r2SCAN predicts that orthorhombic As8Ga3In5 (Pmm2) (Pmm2-ordered, unlike-pair fraction 54%) has an energy relative to the Pmm2 order with 38% unlike pairs of 0.220 meV/atom.